First-principles data

r2SCAN+rVV10 with HSE06 band edges run on Tl3BSe3 (P21/m), B vacancy, in the growth that favours it most (remark: further charges may be stable) finished: defect formation energy at mid-gap = 0.50 eV
r2SCAN with HSE06 band edges run on inverse spinel SnZn2O4 (P4_122, #91), substitutional nitrogen impurity at the oxygen site, 8d site (0.26, 0.48, 0.99) finished: transition level ε(0/+1) measured from the VBM = 0.67 eV, transition level ε(0/+1) measured down from the CBM = 2.59 eV, transition level ε(-1/0) measured from the VBM = 1.98 eV, transition level ε(-1/0) measured down from the CBM = 1.28 eV
r2SCAN with HSE06 band edges run on wurtzite BeTe, interstitial lithium atom finished: transition level ε(0/+1) measured from the VBM = 2.84 eV, transition level ε(0/+1) measured down from the CBM = 0.07 eV
r2SCAN with HSE06 band edges run on ordered In0.25Ga0.75N (Cm, #8), substitutional magnesium impurity at the indium site (remark: further charges may be stable) finished: transition level ε(-1/0) measured from the VBM = 0.42 eV, transition level ε(-1/0) measured down from the CBM = 1.76 eV